{"formula": "Rh4SnSb3", "sg": "Pm", "xc": "r2SCAN+rVV10", "bulk modulus K [GPa]": 154}